Relaxed structures from a DFT study of Pt(MeCp)Me3 adsorbed on bare GaN(10-10)

They can include metastable forms and reference structures, such as a clean host or a free molecule. Learned potentials proposed many of the starting structures, and made any amorphous part.

A slab (C9Ga48H16N48Pt), relaxed in r2SCAN+rVV10 with the first 48 atoms held:
122
Lattice="10.8451 0 0 -4.9375 9.0948 0 0 0 30" pbc="T T F"
N 8.517 0.959 5
N 0.464 2.475 5
N 3.256 3.991 5
N 6.048 5.507 5
N -2.005 7.022 5
N 0.787 8.538 5
Ga 1.319 0.9 5.248
Ga 4.111 2.416 5.248
Ga 6.903 3.932 5.249
Ga -1.15 5.448 5.248
Ga 1.642 6.963 5.248
Ga 4.434 8.479 5.248
Ga 6.825 0.746 5.797
Ga -1.228 2.262 5.797
Ga 1.564 3.777 5.797
Ga 4.356 5.293 5.797
Ga -3.697 6.809 5.797
Ga -0.904 8.325 5.797
N 3.105 0.939 5.881
N 5.897 2.455 5.882
N -2.155 3.97 5.882
N 0.637 5.486 5.881
N 3.429 7.002 5.881
N -4.624 8.518 5.881
N 7.118 0.207 7.729
N -0.935 1.723 7.729
N 1.857 3.238 7.729
N 4.649 4.754 7.729
N -3.404 6.27 7.729
N -0.612 7.786 7.729
Ga -0.011 0.02 7.779
Ga 2.781 1.536 7.779
Ga 5.574 3.052 7.779
Ga -2.48 4.567 7.779
Ga 0.313 6.083 7.779
Ga 3.105 7.599 7.779
N 1.699 0.199 8.649
Ga 8.215 1.515 8.622
N 4.491 1.715 8.649
Ga 0.163 3.03 8.622
N 7.283 3.232 8.65
Ga 2.955 4.546 8.622
N -0.769 4.747 8.649
Ga 5.747 6.062 8.622
N 2.023 6.262 8.649
Ga -2.306 7.577 8.622
N 4.815 7.778 8.649
Ga 0.486 9.093 8.622
Ga 1.385 0.765 10.495
N 8.525 0.96 10.489
Ga 4.194 2.289 10.493
N 0.465 2.477 10.474
Ga 6.966 3.785 10.525
N 3.266 3.993 10.468
Ga -1.079 5.295 10.504
N 6.033 5.5 10.494
Ga 1.733 6.821 10.506
N -2.017 7.01 10.469
Ga 4.522 8.335 10.521
N 0.805 8.541 10.468
Ga 1.56 3.827 11.348
Ga 7.123 6.834 11.348
Ga -0.913 8.342 11.301
Ga 6.812 0.781 11.353
N 3.101 0.954 11.359
Ga -1.233 2.296 11.361
N 8.666 3.988 11.411
Ga 4.32 5.307 11.403
N 0.619 5.514 11.366
N 3.426 7.031 11.405
N -4.62 8.557 11.442
N 5.862 2.473 11.451
N 7.137 0.189 13.249
Ga 2.796 1.543 13.199
N 1.879 3.241 13.172
N -0.597 7.756 13.151
N -0.904 1.71 13.28
Ga 8.377 4.529 13.34
N 4.623 4.724 13.29
Ga 0.35 6.049 13.284
N 7.448 6.245 13.254
Ga 3.12 7.552 13.333
Ga 0.017 0.001 13.378
Ga 5.552 3.026 13.397
Ga -2.344 7.692 13.837
Ga 5.351 0.087 13.852
Ga 8.143 1.665 13.885
Ga 0.122 3.208 13.891
Ga 5.651 6.192 13.88
N -0.774 4.772 14.118
N 1.997 6.296 14.107
N 1.779 0.214 14.174
N 4.434 1.644 14.217
N 7.267 3.228 14.167
Ga 2.851 4.652 14.182
N 4.823 7.786 14.157
H 1.569 2.131 15.373
H 4.054 3.439 15.929
H -1.22 7.158 15.857
H 0.269 8.099 15.896
Pt 3.097 0.725 16.1
C 3.03 3.786 16.067
C 1.932 2.795 16.162
C -0.761 8.061 16.291
H -0.472 1.732 16.864
H -4.073 8.807 16.89
H -1.103 3.382 17.002
C 1.022 3.248 17.129
C 2.769 4.705 17.136
H 5.225 1.654 17.263
C -0.337 2.69 17.37
H 3.439 5.504 17.426
H -0.653 7.854 17.356
C -3.151 9.019 17.436
C 4.248 1.367 17.658
C 1.559 4.408 17.735
H -2.763 8.097 17.868
H 3.765 2.233 18.112
H 1.596 0.643 18.233
H 4.373 0.589 18.413
H -0.522 2.539 18.436
H 1.081 4.977 18.52

A slab (C9Ga48H16N48Pt), relaxed in r2SCAN+rVV10 with the first 48 atoms held:
122
Lattice="10.8451 0 0 -4.9375 9.0948 0 0 0 30" pbc="T T F"
N 8.517 0.959 5
N 0.464 2.475 5
N 3.256 3.991 5
N 6.048 5.507 5
N -2.005 7.022 5
N 0.787 8.538 5
Ga 1.319 0.9 5.248
Ga 4.111 2.416 5.248
Ga 6.903 3.932 5.249
Ga -1.15 5.448 5.248
Ga 1.642 6.963 5.248
Ga 4.434 8.479 5.248
Ga 6.825 0.746 5.797
Ga -1.228 2.262 5.797
Ga 1.564 3.777 5.797
Ga 4.356 5.293 5.797
Ga -3.697 6.809 5.797
Ga -0.904 8.325 5.797
N 3.105 0.939 5.881
N 5.897 2.455 5.882
N -2.155 3.97 5.882
N 0.637 5.486 5.881
N 3.429 7.002 5.881
N -4.624 8.518 5.881
N 7.118 0.207 7.729
N -0.935 1.723 7.729
N 1.857 3.238 7.729
N 4.649 4.754 7.729
N -3.404 6.27 7.729
N -0.612 7.786 7.729
Ga -0.011 0.02 7.779
Ga 2.781 1.536 7.779
Ga 5.574 3.052 7.779
Ga -2.48 4.567 7.779
Ga 0.313 6.083 7.779
Ga 3.105 7.599 7.779
N 1.699 0.199 8.649
Ga 8.215 1.515 8.622
N 4.491 1.715 8.649
Ga 0.163 3.03 8.622
N 7.283 3.232 8.65
Ga 2.955 4.546 8.622
N -0.769 4.747 8.649
Ga 5.747 6.062 8.622
N 2.023 6.262 8.649
Ga -2.306 7.577 8.622
N 4.815 7.778 8.649
Ga 0.486 9.093 8.622
Ga 1.396 0.759 10.504
N 8.517 0.949 10.473
Ga 4.183 2.263 10.517
N 0.466 2.473 10.467
Ga 6.972 3.795 10.504
N 3.265 3.986 10.475
Ga -1.072 5.309 10.5
N 6.053 5.516 10.485
Ga 1.721 6.83 10.505
N -2.003 7.018 10.472
Ga 4.525 8.335 10.518
N 0.777 8.538 10.485
Ga 6.806 0.775 11.343
Ga 9.598 2.292 11.326
Ga 1.55 3.812 11.328
Ga 4.343 5.326 11.347
N 3.076 0.951 11.428
N 5.882 2.479 11.403
N 8.672 3.996 11.386
N 0.626 5.516 11.39
Ga -3.69 6.844 11.378
N 3.418 7.029 11.405
Ga -0.937 8.337 11.376
N -4.617 8.55 11.428
N 7.134 0.187 13.248
N -0.916 1.687 13.195
N 1.877 3.203 13.198
N -3.384 6.282 13.245
N -0.634 7.773 13.244
Ga 2.788 1.483 13.34
Ga 5.587 3.022 13.331
Ga -2.47 4.557 13.295
N 4.657 4.731 13.251
Ga 0.32 6.072 13.307
Ga 3.128 7.573 13.335
Ga -4.907 9.081 13.34
Ga 0.093 3.158 13.818
Ga 5.337 0.136 13.858
Ga 8.149 1.67 13.854
Ga 2.861 4.688 13.861
Ga 5.678 6.207 13.871
N 4.488 1.716 14.136
N 7.29 3.243 14.125
N -0.76 4.729 14.084
N 2.013 6.269 14.13
N 4.819 7.788 14.143
Ga -2.348 7.651 14.183
N 1.68 0.239 14.336
H -1.462 5.927 15.607
H 9.837 0.662 15.669
H 2.847 2.721 15.653
H 6.886 5.009 15.909
H -0.744 2.43 16.026
H 1.24 3.495 16.049
C -1.896 6.822 16.071
C -0.585 1.398 16.359
C 2.012 2.781 16.358
H 5.665 6.26 16.365
H -0.07 8.082 16.39
Pt 1.37 0.851 16.557
C 6.621 5.788 16.633
C -1.1 7.867 16.649
C -3.143 6.805 16.787
H 9.778 1.298 17.331
H 2.386 3.108 17.329
H 6.435 5.27 17.579
C -1.844 8.519 17.619
C -3.128 7.852 17.708
H 3.476 0.17 18.298
C 1.042 1.445 18.511
H 0.606 2.443 18.538
H -3.849 7.972 18.501
H 0.351 0.759 19.002
H 1.981 1.462 19.066

A slab (C9Ga48H16N48Pt), relaxed in r2SCAN+rVV10 with the first 48 atoms held:
122
Lattice="10.8451 0 0 -4.9375 9.0948 0 0 0 30" pbc="T T F"
N 8.517 0.959 5
N 0.464 2.475 5
N 3.256 3.991 5
N 6.048 5.507 5
N -2.005 7.022 5
N 0.787 8.538 5
Ga 1.319 0.9 5.248
Ga 4.111 2.416 5.248
Ga 6.903 3.932 5.249
Ga -1.15 5.448 5.248
Ga 1.642 6.963 5.248
Ga 4.434 8.479 5.248
Ga 6.825 0.746 5.797
Ga -1.228 2.262 5.797
Ga 1.564 3.777 5.797
Ga 4.356 5.293 5.797
Ga -3.697 6.809 5.797
Ga -0.904 8.325 5.797
N 3.105 0.939 5.881
N 5.897 2.455 5.882
N -2.155 3.97 5.882
N 0.637 5.486 5.881
N 3.429 7.002 5.881
N -4.624 8.518 5.881
N 7.118 0.207 7.729
N -0.935 1.723 7.729
N 1.857 3.238 7.729
N 4.649 4.754 7.729
N -3.404 6.27 7.729
N -0.612 7.786 7.729
Ga -0.011 0.02 7.779
Ga 2.781 1.536 7.779
Ga 5.574 3.052 7.779
Ga -2.48 4.567 7.779
Ga 0.313 6.083 7.779
Ga 3.105 7.599 7.779
N 1.699 0.199 8.649
Ga 8.215 1.515 8.622
N 4.491 1.715 8.649
Ga 0.163 3.03 8.622
N 7.283 3.232 8.65
Ga 2.955 4.546 8.622
N -0.769 4.747 8.649
Ga 5.747 6.062 8.622
N 2.023 6.262 8.649
Ga -2.306 7.577 8.622
N 4.815 7.778 8.649
Ga 0.486 9.093 8.622
Ga 1.387 0.761 10.5
N 8.53 0.963 10.487
Ga 4.188 2.28 10.499
N 0.466 2.475 10.481
Ga 6.965 3.789 10.514
N 3.261 3.99 10.476
Ga -1.082 5.299 10.498
N 6.045 5.51 10.495
Ga 1.728 6.825 10.5
N -2.014 7.013 10.468
Ga 4.524 8.338 10.514
N 0.794 8.541 10.47
Ga 6.813 0.781 11.338
Ga -0.93 8.345 11.328
N 3.091 0.961 11.377
Ga -1.231 2.3 11.37
N 5.867 2.475 11.434
Ga 1.553 3.813 11.357
N 8.662 3.987 11.393
Ga 4.332 5.314 11.371
N 0.624 5.506 11.354
Ga -3.704 6.846 11.377
N 3.426 7.028 11.399
N -4.628 8.555 11.434
N 7.148 0.193 13.235
Ga 2.79 1.518 13.246
N 1.888 3.229 13.22
Ga 0.323 6.051 13.244
N -0.608 7.757 13.16
N -0.904 1.712 13.282
Ga 8.363 4.537 13.303
N 4.642 4.715 13.285
N -3.388 6.265 13.257
Ga 3.125 7.566 13.316
Ga 5.563 3.003 13.376
Ga -4.932 9.088 13.356
Ga 5.357 0.083 13.818
Ga 8.144 1.673 13.87
Ga 5.674 6.195 13.868
Ga 0.139 3.169 13.979
Ga 2.861 4.68 14.003
N 1.726 0.223 14.141
N -0.782 4.75 14.054
N 1.987 6.297 14.079
Ga -2.309 7.652 14.064
N 4.456 1.632 14.185
N 7.267 3.234 14.157
N 4.816 7.773 14.16
H -1.497 6.204 15.377
C -1.596 7.13 15.994
Pt 2.724 0.308 16.146
H 0.387 4.972 16.143
H 5.179 2.514 16.348
C 1.144 4.225 16.319
H -0.559 7.302 16.286
C 2.567 4.5 16.402
H 6.32 8.326 16.442
C 0.944 2.882 16.453
H 2.989 5.497 16.455
H -0.018 2.393 16.564
C 3.242 3.335 16.681
C 2.248 2.23 16.776
H 5.177 4.211 16.861
H -2.183 6.81 16.851
C 4.687 3.244 16.993
C -3.83 8.732 17.179
H 4.935 0.285 17.543
H 0.649 0.468 17.713
C 3.887 0.179 17.844
H 2.196 2.024 17.857
H -3.523 7.97 17.895
H 4.836 2.924 18.028
H -1.174 8.295 18.31
H 3.672 0.942 18.595

A slab (C9Ga48H16N48Pt), relaxed in r2SCAN+rVV10 with the first 48 atoms held:
122
Lattice="10.8451 0 0 -4.9375 9.0948 0 0 0 30" pbc="T T F"
N 8.517 0.959 5
N 0.464 2.475 5
N 3.256 3.991 5
N 6.048 5.507 5
N -2.005 7.022 5
N 0.787 8.538 5
Ga 1.319 0.9 5.248
Ga 4.111 2.416 5.248
Ga 6.903 3.932 5.249
Ga -1.15 5.448 5.248
Ga 1.642 6.963 5.248
Ga 4.434 8.479 5.248
Ga 6.825 0.746 5.797
Ga -1.228 2.262 5.797
Ga 1.564 3.777 5.797
Ga 4.356 5.293 5.797
Ga -3.697 6.809 5.797
Ga -0.904 8.325 5.797
N 3.105 0.939 5.881
N 5.897 2.455 5.882
N -2.155 3.97 5.882
N 0.637 5.486 5.881
N 3.429 7.002 5.881
N -4.624 8.518 5.881
N 7.118 0.207 7.729
N -0.935 1.723 7.729
N 1.857 3.238 7.729
N 4.649 4.754 7.729
N -3.404 6.27 7.729
N -0.612 7.786 7.729
Ga -0.011 0.02 7.779
Ga 2.781 1.536 7.779
Ga 5.574 3.052 7.779
Ga -2.48 4.567 7.779
Ga 0.313 6.083 7.779
Ga 3.105 7.599 7.779
N 1.699 0.199 8.649
Ga 8.215 1.515 8.622
N 4.491 1.715 8.649
Ga 0.163 3.03 8.622
N 7.283 3.232 8.65
Ga 2.955 4.546 8.622
N -0.769 4.747 8.649
Ga 5.747 6.062 8.622
N 2.023 6.262 8.649
Ga -2.306 7.577 8.622
N 4.815 7.778 8.649
Ga 0.486 9.093 8.622
Ga 1.394 0.759 10.505
N 8.524 0.964 10.486
Ga 4.188 2.278 10.506
N 0.464 2.47 10.474
Ga 6.983 3.787 10.511
N 3.254 3.989 10.478
Ga -1.071 5.301 10.509
N 6.047 5.502 10.481
Ga 1.722 6.819 10.507
N -2.005 7.018 10.479
Ga 4.511 8.34 10.508
N 0.793 8.537 10.478
Ga 6.811 0.781 11.343
Ga 4.335 5.322 11.347
Ga 7.129 6.839 11.344
Ga -0.919 8.355 11.339
N 3.094 0.961 11.394
Ga -1.231 2.3 11.372
N 5.881 2.481 11.408
Ga 1.536 3.805 11.354
N 8.675 3.995 11.402
N 0.623 5.515 11.394
N 3.417 7.029 11.404
N -4.638 8.543 11.402
N 7.13 0.184 13.244
N 1.861 3.214 13.211
N 7.452 6.241 13.241
N -0.595 7.763 13.235
Ga 2.791 1.512 13.304
N -0.909 1.712 13.262
Ga 5.591 3.024 13.338
Ga -2.445 4.534 13.331
N 4.657 4.729 13.252
Ga 0.326 6.043 13.324
Ga 3.118 7.567 13.332
Ga -4.936 9.09 13.325
Ga 5.341 0.148 13.862
Ga 8.145 1.663 13.863
Ga 2.859 4.679 13.87
Ga 5.665 6.21 13.867
Ga -2.381 7.717 13.856
Ga 0.119 3.155 14.037
N 1.704 0.197 14.13
N 4.48 1.72 14.144
N 7.285 3.235 14.143
N -0.77 4.759 14.133
N 2.019 6.267 14.137
N 4.812 7.786 14.146
H 0.567 1.43 15.897
H 3.015 2.517 15.958
C 0.769 2.452 16.205
C 2.115 2.989 16.341
H 3.098 6.02 16.635
C -0.096 3.35 16.927
H -1.165 3.241 17.035
C 2.045 4.219 17.032
H 4.135 4.669 17.137
C 3.171 5.156 17.304
C 0.669 4.435 17.397
H 2.276 0.106 17.896
H 0.284 5.312 17.894
H 3.145 5.524 18.331
Pt 1.387 2.466 18.486
C 2.486 0.751 18.752
H 3.547 1.001 18.768
H 10.336 0.836 19.233
H 2.219 0.235 19.673
C 0 1.645 19.76
H 3.303 3.528 19.875
H -0.721 2.417 20.033
C 2.338 3.116 20.179
H 1.728 3.893 20.642
H 0.462 1.249 20.663
H 2.498 2.307 20.889

A slab (C9Ga48H16N48Pt), relaxed in r2SCAN+rVV10 with the first 48 atoms held:
122
Lattice="10.8451 0 0 -4.9375 9.0948 0 0 0 30" pbc="T T F"
N 8.517 0.959 5
N 0.464 2.475 5
N 3.256 3.991 5
N 6.048 5.507 5
N -2.005 7.022 5
N 0.787 8.538 5
Ga 1.319 0.9 5.248
Ga 4.111 2.416 5.248
Ga 6.903 3.932 5.249
Ga -1.15 5.448 5.248
Ga 1.642 6.963 5.248
Ga 4.434 8.479 5.248
Ga 6.825 0.746 5.797
Ga -1.228 2.262 5.797
Ga 1.564 3.777 5.797
Ga 4.356 5.293 5.797
Ga -3.697 6.809 5.797
Ga -0.904 8.325 5.797
N 3.105 0.939 5.881
N 5.897 2.455 5.882
N -2.155 3.97 5.882
N 0.637 5.486 5.881
N 3.429 7.002 5.881
N -4.624 8.518 5.881
N 7.118 0.207 7.729
N -0.935 1.723 7.729
N 1.857 3.238 7.729
N 4.649 4.754 7.729
N -3.404 6.27 7.729
N -0.612 7.786 7.729
Ga -0.011 0.02 7.779
Ga 2.781 1.536 7.779
Ga 5.574 3.052 7.779
Ga -2.48 4.567 7.779
Ga 0.313 6.083 7.779
Ga 3.105 7.599 7.779
N 1.699 0.199 8.649
Ga 8.215 1.515 8.622
N 4.491 1.715 8.649
Ga 0.163 3.03 8.622
N 7.283 3.232 8.65
Ga 2.955 4.546 8.622
N -0.769 4.747 8.649
Ga 5.747 6.062 8.622
N 2.023 6.262 8.649
Ga -2.306 7.577 8.622
N 4.815 7.778 8.649
Ga 0.486 9.093 8.622
Ga 1.387 0.764 10.504
N 8.524 0.956 10.479
Ga 4.186 2.274 10.506
N 0.473 2.488 10.487
Ga 6.98 3.801 10.507
N 3.262 3.987 10.473
Ga -1.069 5.302 10.506
N 6.033 5.506 10.49
Ga 1.717 6.826 10.49
N -2.009 7.013 10.48
Ga 4.515 8.332 10.504
N 0.787 8.539 10.478
Ga 6.806 0.792 11.335
Ga -1.238 2.299 11.346
Ga -0.934 8.363 11.334
N 3.079 0.966 11.392
N 5.885 2.491 11.392
Ga 1.587 3.807 11.392
N -2.166 4.001 11.405
Ga 4.325 5.292 11.403
N 0.644 5.512 11.398
Ga 7.12 6.835 11.354
N 3.406 7.009 11.389
N 6.204 8.543 11.403
N 7.145 0.17 13.219
N -0.919 1.704 13.246
Ga 3.157 7.567 13.246
N -0.598 7.737 13.217
Ga 2.776 1.537 13.32
Ga 5.572 3.05 13.321
N 1.89 3.271 13.263
Ga -2.462 4.545 13.338
N 4.611 4.747 13.281
Ga 0.319 6.021 13.264
N 7.443 6.248 13.259
Ga 5.907 9.084 13.332
Ga 5.349 0.133 13.815
Ga 8.133 1.66 13.858
Ga 0.108 3.179 13.866
Ga 5.652 6.19 13.915
Ga -2.385 7.729 13.856
N 4.495 1.692 14.045
N 1.698 0.208 14.132
N 7.279 3.233 14.116
N -0.763 4.756 14.142
N 4.799 7.787 14.13
N 2.01 6.308 14.202
Ga 2.976 4.522 14.38
C 1.701 6.962 15.499
H 0.742 7.511 15.476
H 2.478 7.675 15.795
H 1.012 1.931 15.993
H 5.724 3.269 16.11
H 5.343 5.371 16.239
H 1.601 6.234 16.306
H 0.137 4.493 16.499
H 3.983 6.469 16.541
H 4.776 1.856 16.584
Pt 3.161 3.891 16.722
C 1.279 2.585 16.818
C 4.972 2.903 16.803
C 4.428 5.521 16.835
H 2.84 0.353 17.036
C 0.831 3.921 17.1
H 5.339 3.03 17.827
C 2.106 2.158 17.892
H 4.763 5.598 17.874
C 2.714 0.805 18.022
C 1.37 4.292 18.36
H 3.684 0.846 18.519
H 2.062 0.153 18.609
C 2.152 3.223 18.85
H 1.23 5.247 18.844
H 2.703 3.204 19.779

A slab (C9Ga48H16N48Pt), relaxed in r2SCAN+rVV10 with the first 48 atoms held:
122
Lattice="10.8451 0 0 -4.9375 9.0948 0 0 0 30" pbc="T T F"
N 8.517 0.959 5
N 0.464 2.475 5
N 3.256 3.991 5
N 6.048 5.507 5
N -2.005 7.022 5
N 0.787 8.538 5
Ga 1.319 0.9 5.248
Ga 4.111 2.416 5.248
Ga 6.903 3.932 5.249
Ga -1.15 5.448 5.248
Ga 1.642 6.963 5.248
Ga 4.434 8.479 5.248
Ga 6.825 0.746 5.797
Ga -1.228 2.262 5.797
Ga 1.564 3.777 5.797
Ga 4.356 5.293 5.797
Ga -3.697 6.809 5.797
Ga -0.904 8.325 5.797
N 3.105 0.939 5.881
N 5.897 2.455 5.882
N -2.155 3.97 5.882
N 0.637 5.486 5.881
N 3.429 7.002 5.881
N -4.624 8.518 5.881
N 7.118 0.207 7.729
N -0.935 1.723 7.729
N 1.857 3.238 7.729
N 4.649 4.754 7.729
N -3.404 6.27 7.729
N -0.612 7.786 7.729
Ga -0.011 0.02 7.779
Ga 2.781 1.536 7.779
Ga 5.574 3.052 7.779
Ga -2.48 4.567 7.779
Ga 0.313 6.083 7.779
Ga 3.105 7.599 7.779
N 1.699 0.199 8.649
Ga 8.215 1.515 8.622
N 4.491 1.715 8.649
Ga 0.163 3.03 8.622
N 7.283 3.232 8.65
Ga 2.955 4.546 8.622
N -0.769 4.747 8.649
Ga 5.747 6.062 8.622
N 2.023 6.262 8.649
Ga -2.306 7.577 8.622
N 4.815 7.778 8.649
Ga 0.486 9.093 8.622
Ga 1.407 0.768 10.522
N 8.534 0.963 10.468
Ga 4.175 2.278 10.493
N 0.474 2.483 10.493
Ga 6.981 3.804 10.497
N 3.251 3.985 10.469
Ga -1.077 5.295 10.52
N 6.046 5.508 10.476
Ga 1.713 6.811 10.505
N -2.008 7.016 10.488
Ga 4.523 8.337 10.505
N 0.778 8.527 10.468
Ga 6.817 0.765 11.304
N 3.109 0.977 11.445
Ga -1.238 2.296 11.351
N 5.888 2.47 11.363
Ga 1.571 3.816 11.397
N 8.656 3.989 11.443
Ga 4.319 5.324 11.351
N 0.615 5.505 11.403
Ga 7.125 6.835 11.357
N 3.415 7.031 11.37
Ga -0.925 8.355 11.35
N -4.627 8.548 11.41
N 7.137 0.178 13.151
Ga 5.566 3.046 13.208
N 4.641 4.74 13.184
N -0.605 7.759 13.247
N -0.923 1.704 13.258
N 1.895 3.243 13.278
Ga 0.343 6.043 13.328
N 7.442 6.241 13.275
Ga 3.111 7.548 13.287
Ga -4.923 9.09 13.339
Ga 2.815 1.539 13.383
Ga 8.368 4.533 13.381
Ga 5.391 0.106 13.85
Ga 8.135 1.606 13.861
Ga 0.106 3.18 13.876
Ga 5.63 6.204 13.879
Ga -2.39 7.726 13.881
N 2.007 6.299 14.115
N 4.798 7.797 14.111
N 1.712 0.216 14.161
N 4.58 1.719 14.203
N 7.23 3.18 14.181
N -0.776 4.744 14.158
Ga 2.923 4.687 14.173
H 5.672 4.447 15.443
H 8.08 0.438 15.824
H 3.243 2.954 15.815
H 1.59 8.714 15.895
C 3.499 3.991 16.039
Pt 6.073 2.33 16.093
C 4.929 4.336 16.236
C 7.069 0.505 16.266
H 0.76 4.961 16.63
H 7.799 4 17.023
C 2.797 4.607 17.126
H 4.136 0.986 17.166
H 7.223 0.336 17.332
H 1.06 3.374 17.33
C 4.974 5.234 17.317
C 7.436 3.051 17.422
C 1.347 4.429 17.389
H 8.277 2.364 17.527
C 4.9 1.631 17.61
H 5.857 5.773 17.637
C 3.694 5.386 17.86
H 4.421 2.474 18.11
H 5.48 1.062 18.337
H 6.971 3.208 18.396
H 1.06 4.809 18.369
H 3.434 6.006 18.707

A slab (C9Ga48H16N48Pt), relaxed in r2SCAN+rVV10 with the first 48 atoms held:
122
Lattice="10.8451 0 0 -4.9375 9.0948 0 0 0 30" pbc="T T F"
N 8.517 0.959 5
N 0.464 2.475 5
N 3.256 3.991 5
N 6.048 5.507 5
N -2.005 7.022 5
N 0.787 8.538 5
Ga 1.319 0.9 5.248
Ga 4.111 2.416 5.248
Ga 6.903 3.932 5.249
Ga -1.15 5.448 5.248
Ga 1.642 6.963 5.248
Ga 4.434 8.479 5.248
Ga 6.825 0.746 5.797
Ga -1.228 2.262 5.797
Ga 1.564 3.777 5.797
Ga 4.356 5.293 5.797
Ga -3.697 6.809 5.797
Ga -0.904 8.325 5.797
N 3.105 0.939 5.881
N 5.897 2.455 5.882
N -2.155 3.97 5.882
N 0.637 5.486 5.881
N 3.429 7.002 5.881
N -4.624 8.518 5.881
N 7.118 0.207 7.729
N -0.935 1.723 7.729
N 1.857 3.238 7.729
N 4.649 4.754 7.729
N -3.404 6.27 7.729
N -0.612 7.786 7.729
Ga -0.011 0.02 7.779
Ga 2.781 1.536 7.779
Ga 5.574 3.052 7.779
Ga -2.48 4.567 7.779
Ga 0.313 6.083 7.779
Ga 3.105 7.599 7.779
N 1.699 0.199 8.649
Ga 8.215 1.515 8.622
N 4.491 1.715 8.649
Ga 0.163 3.03 8.622
N 7.283 3.232 8.65
Ga 2.955 4.546 8.622
N -0.769 4.747 8.649
Ga 5.747 6.062 8.622
N 2.023 6.262 8.649
Ga -2.306 7.577 8.622
N 4.815 7.778 8.649
Ga 0.486 9.093 8.622
Ga 1.394 0.758 10.501
N 8.508 0.948 10.478
Ga 4.186 2.264 10.515
N 0.463 2.471 10.469
Ga 6.973 3.792 10.509
N 3.266 3.987 10.478
Ga -1.077 5.307 10.499
N 6.058 5.517 10.492
Ga 1.721 6.831 10.504
N -2.006 7.017 10.466
Ga 4.52 8.336 10.514
N 0.782 8.539 10.475
Ga 9.589 2.293 11.324
Ga 1.551 3.806 11.328
Ga 4.345 5.329 11.346
Ga 6.796 0.766 11.365
N 3.072 0.958 11.419
N 5.881 2.476 11.407
N 8.669 4.001 11.397
N 0.628 5.507 11.38
Ga -3.681 6.842 11.389
N 3.418 7.033 11.41
Ga -0.934 8.346 11.359
N -4.619 8.543 11.42
N 9.924 1.687 13.183
N 1.873 3.2 13.221
N 4.665 4.729 13.247
N -0.63 7.775 13.18
N 7.111 0.181 13.278
Ga 2.796 1.487 13.329
Ga 5.584 3.007 13.334
Ga 8.371 4.555 13.325
Ga 0.312 6.072 13.277
N -3.371 6.287 13.284
Ga 3.123 7.577 13.339
Ga -4.91 9.081 13.313
Ga 0.077 3.171 13.804
Ga 2.869 4.684 13.848
Ga 8.142 1.663 13.86
Ga 5.681 6.206 13.866
Ga 5.31 0.101 13.954
N 4.475 1.721 14.147
N 7.283 3.237 14.137
N -0.761 4.745 14.1
N 2.012 6.257 14.109
Ga -2.288 7.641 14.2
N 4.826 7.786 14.151
N 1.682 0.22 14.29
H 0.687 7.261 15.633
H 9.624 0.667 15.66
H -0.706 2.399 15.831
H 2.872 2.422 16.029
H -1.617 6.03 16.021
C -1.515 7.111 16.109
C -0.187 7.711 16.107
C -0.673 1.396 16.269
H 1.265 3.217 16.329
Pt 1.196 0.587 16.46
H 5.727 1.627 16.617
C 1.973 2.451 16.654
H 6.832 0.254 16.778
C -0.178 8.832 16.914
C 5.893 0.679 17.142
C -2.262 7.864 17.101
H 9.698 1.481 17.247
C -1.461 8.927 17.538
H -3.138 7.466 17.602
H 2.224 2.621 17.7
H 6.015 0.903 18.205
H 3.258 0.53 18.33
C 0.677 0.596 18.457
H 5.693 9.064 18.565
H 0.432 1.595 18.82
H 1.466 0.177 19.084
